{"compound": "Hf3 S1 Se4 Te1", "space_group": "P3m1, No. 156", "system": "under uniaxial strain of +0.5% in the [112̄0] direction", "method": "r²SCAN+D3(BJ)", "mean transverse strain ε_trans [%]": -0.090}
{"compound": "Hf1 Se1", "space_group": "P6̄m2, No. 187", "system": "at the lattice parameters of TiSe", "method": "vdW-DF", "DOS within ~0.2 eV of E_F [states/eV per atom]": 0.078}
{"compound": "Ba3 O9 Sc2 W1", "space_group": "P3̄m1, No. 164", "method": "PET-OMat-S+D3(BJ) (machine-learned potential)", "bulk modulus [GPa]": 131}
{"compound": "Ti1 Zr4", "space_group": "R3̄m, No. 166", "method": "hybrid DFT (HSE06)", "remark": "doubtful: it includes the strain energy of another functional's geometry", "formation energy [eV atom⁻¹]": 0.3}
{"compound": "RhPt2NiAl4", "space_group": "Cmmm", "method": "PET-OMat-S (machine-learned potential)", "bulk modulus [GPa]": 177}
{"compound": "HfSi3C4", "space_group": "P-4m2", "system": "on the lattice of TiSi3C4", "method": "DFT (PBEsol)", "remark": "without LO-TO splitting", "top zone-centre optical mode [cm^-1]": 892}
{"compound": "Co1 Cu2 Sn2", "space_group": "P3m1, No. 156", "system": "under 16 GPa pressure", "method": "HISS", "V/N [Å³/atom]": 14}
{"compound": "Al2 Ca1 Te4", "space_group": "P4/nbm, No. 125", "system": "under biaxial strain of -1% in the (001) plane", "method": "WC", "strain energy [meV atom⁻¹]": 1.359, "average in-plane stress (σ_xx + σ_yy)/2 (tensile > 0) [GPa]": -0.644}